First-principles data

compound, symmetry, case, theory, remark, result
Fe₇PtNi₆, P4/mmm, -, EAM (force field), -, bulk modulus 142 GPa
HfZr₂S₃Se₃, -, 2D sheet, r²SCAN, -, lattice constant a 6.473 Å; height between the outermost atoms 2.988 Å
AlSeAt, C2/m, "bromine substituting for selenium, on 1 of 12 sublattice sites", LDA, -, theoretical widest gap near the Fermi level 0.885 eV; theoretical gap between filled and empty levels 0.000 eV
MnSbS2Cl, Pnma, "(010) surface, 3.8 Å film", HSE06, not the ground state, electron affinity 3.7 eV
NiCo2Ge2, P-6m2, -, LDA, not the ground state; doubtful: it includes the strain energy of another functional's geometry, energy of formation -0.2 eV/atom
AgAl, I4mm, "neutral silver monovacancy (site 4 of 4), 24-atom supercell", LDA, -, density of states within about 0.4 eV of the Fermi level 0.372 states/eV per atom
Rb₃K₅Pd₄S₄Se₄, P1, -, r²SCAN, -, volume 27 Å³/atom
Sr₂RuNbO₆, Fm3̄m, -, PBEsol, -, density of states within about 0.4 eV of the Fermi level 0.364 states/eV per atom; spin polarisation near the Fermi level -26.99 %; largest spin moment on one atom 0.561 μB
Ti₅Ga₂Sn, Fmmm, "aluminum substituting for tin, on 1 of 4 sublattice sites", HSE06, -, density of states within about 0.4 eV of the Fermi level 0.677 states/eV per atom
ZrNi₃Ge₂ (101̄0) surface, P6₃/mmc, 10.3 Å thick film, r²SCAN, -, density of states within about 0.2 eV of the Fermi level 0.701 states/eV per atom
Ag₂SeO₃, P2₁/c, "phosphorus substituting for oxygen (site 3 of 3), doped with 4.17% phosphorus", PBEsol, -, net spin moment of the cell 0.966 μB; largest spin moment on one atom 0.129 μB
Nb₄Co₂Ag, Cmmm, -, LDA, doubtful: it includes the strain energy of another functional's geometry, energy of mixing from Nb4Co3 and Nb4Ag3 in the P6/mmm structure 64.26 meV/atom
Ta₂V₂C₃ (001) surface, C2/m, 14.9 Å thick film, OFR2, doubtful: it includes the strain energy of another functional's geometry, surface energy 2.4 J/m2
BaMgAu₂, -, "slab model of the (112̄0) surface, around 14 Å in thickness, indices relative to the ordered structure's axes, outermost Au exchanged for Ag", r²SCAN, -, density of states within about 0.2 eV of the Fermi level 0.546 states/eV per atom
Rh2Ni3, R-3m, "(10-11) surface, 6.7 Å film", HSE06, doubtful: it includes the strain energy of another functional's geometry, surface energy 2.1 J/m2
Nb₃Pd (010) surface, Cmmm, 6.6 Å thick film, HSE12s, -, work function 4.4 eV
Hf₂Ta₃NbC₆, P1̄, "neutral tantalum-on-hafnium antisite, 24-atom supercell", HSE03, -, density of states within about 0.4 eV of the Fermi level 0.259 states/eV per atom
Ba7CaPb16, Pm, -, HSE06, -, volume 38 Å³/atom
HfNbMnCo, F-43m, "(110) surface, 6.5 Å film", PBEsol, -, work function 4.3 eV
NbTi₅O₁₂, C2/m, "neutral oxygen monovacancy (site 1 of 5), 36-atom supercell", PBEsol+DMFT, doubtful: the result may have an error that comes from the set-up or the analysis, largest lasting moment of a d shell in the paramagnet 0.327 μB; largest instantaneous moment of a d shell 1.421 μB
Ni3In, Pm-3m, "Sc substituting for Ni, 1 in 24", r2SCAN+rVV10, -, density of states within about 0.4 eV of the Fermi level 0.765 states/eV per atom; spin polarisation near the Fermi level -37.29 %; net spin moment of the cell 4.628 μB; largest spin moment on one atom 0.438 μB
Hf₃ZrS₇Se, Pm, "niobium substituting for hafnium (site 2 of 3), on 1 of 6 sublattice sites", r2SCAN+rVV10, doubtful, substitution energy 2.3 eV
Ca3Pd2In3Ge, P-62m, "(10-10) surface, 6.6 Å film", vdW-DF-cx, -, work function 2.4 eV
CsTlTe (112̄0) surface, P3m1, 9.9 Å thick film, LDA, -, ionization energy 3.8 eV